Simulation summary

Q: What does PBEsol give for the (001) surface plane of nickel germanide (NiGe) [P4/nmm] (19.2 Å film) (remark: doubtful)?
A: The density of states within about 0.2 eV of the Fermi level is 0.476 states/eV per atom.

Task: estimate the HSE06 result for the (010) surface plane of MgCd₂Se₃ [Imm2] (6.4 Å film).
Answer: ionization potential 6.5 eV

Task: estimate the PBEsol result for Pb₆S₅ [C2/m].
Answer: elastic Debye temperature 172.9 K

Q: What does N12-SX give for the (100) surface plane of Au₃InSb₂ [I4/mmm] (7.9 Å film) (remark: doubtful: it includes the strain energy of another functional's geometry)?
A: The surface energy is 0.6 J/m2.

Q: What does BEEF-vdW give for the (10-10) surface of Mg3Ru2PtSn3 [P-62m] (6.5 Å film) (remark: doubtful)?
A: The density of states within about 0.2 eV of the Fermi level is 0.638 states/eV per atom.

Q: What does BEEF-vdW give for a neutral Al-on-As antisite (site 3 of 5) in In2Al3As5 [Cm] (30-atom cell, from the pure elements) (remark: doubtful: it includes the strain energy of another functional's geometry)?
A: The formation energy is 3.3 eV.

Task: estimate the PBEsol result for neutral Ru on the Ni site (site 2 of 3) in Nb₂Ru₃Ni₃Al₄ [P1] (36-atom cell) (remark: doubtful: it relaxed to a cell whose proportions differ from the given one's by over 8%).
Answer: density of states within about 0.4 eV of the Fermi level 0.543 states/eV per atom

Task: estimate the PBEsol result for B replacing C in 3R β-CuCNS [R3m] (1 in 13) (remark: doubtful).
Answer: net spin moment of the cell 0.496 μB and largest spin moment on one atom 0.079 μB

Q: What does r2SCAN+D3(BJ) give for a neutral S-on-W antisite (site 1 of 2) in NbW2MoS8 [Pmm2] (24-atom cell)?
A: The mean outward shift of the defect site's first shell of neighbours is 0.044 Å and the largest shift of a host atom is 0.071 Å.

Task: estimate the PBEsol result for Mn₅CuGe₂ [Amm2].
Answer: volume 12 Å³/atom

Q: What does r2SCAN give for neutral W on the Mo site in TaW₂Mo [Imm2] (36-atom cell, from the pure elements)?
A: The formation energy is 0.0 eV.

Q: What does r2SCAN give for a neutral Pt vacancy in PtAuBi₆ [C2/m] (32-atom cell, from the pure elements) (remark: doubtful)?
A: The formation energy is 1.1 eV.

Task: estimate the PBEsol result for Nb₄VMn₅ [P4/mmm].
Answer: lowest optical phonon at the zone centre (negative if imaginary) 58.53 cm⁻¹

Task: estimate the HSE06 result for Si replacing Ga (site 3 of 6) in Ga₆PAs₅ [Pm] (1 in 12).
Answer: calculated widest gap near the Fermi level 1.044 eV and calculated gap between filled and empty levels 0.000 eV

Q: What does PBEsol give for a neutral Cs vacancy (site 1 of 2) in Cs₂BrClF₂ [I4mm] (30-atom cell)?
A: The net spin moment of the cell is 1 μB and the largest spin moment on one atom is 0.075 μB.

Task: estimate the PBEsol result for Cu replacing Mg (11-fold site) in Mg₃Pt₂Sn₂ [P6₃/mmc] (1 in 18).
Answer: density of states within about 0.4 eV of the Fermi level 0.312 states/eV per atom

Q: What does PBEsol give for Ti₄Co₃ [P6₃/m]?
A: The density of states within about 0.4 eV of the Fermi level is 0.696 states/eV per atom.

Q: What does r2SCAN give for a neutral N vacancy in Ac₂NOCl [P3m1] (30-atom cell)?
A: The mean outward shift of the defect site's first shell of neighbours is 0.096 Å and the largest shift of a host atom is 0.115 Å.

Q: What does HSE06 give for the (11-20) surface plane of YInSe₃ [R3c] (14.1 Å film)?
A: The calculated smallest direct gap is 1.707 eV.

Q: What does B1WC give for Cd3HgSSe3 [Amm2]?
A: The calculated band gap is 1.0 eV.

Q: What does HSE06 give for the (100) surface plane of BaCoSi₂ [Pmmn] (3.9 Å film) (remark: doubtful: it includes the strain energy of another functional's geometry)?
A: The surface energy is 1.1 J/m2.

Q: What does HISS give for the (010) surface plane of La₃GaO [C2/m] (8.7 Å film)?
A: The work function is 2.6 eV.

Q: What does vdW-DF-C09 give for a 2D sheet of Te₂Se [R3m] (1 layer)?
A: The hole mass (harmonic mean over directions) is 0.731 m_e.

Q: What does PBEsol give for RhAg₂Zn₅ [I4/mmm]?
A: The lowest optical phonon at the zone centre (negative if imaginary) is 86.08 cm⁻¹.